r2SCAN+rVV10 predicts that In$_{3}$FrBr$_{8}$ (P-3m1) has a hole effective mass in the ab plane of 2.8 mₑ and a c-axis hole effective mass of 12 mₑ.
DFT-r2SCAN predicts that Be$_{2}$BO$_{3}$I (R-3c) has a hole effective mass in the ab plane of 1.4 mₑ and a c-axis hole effective mass of 6.0 mₑ.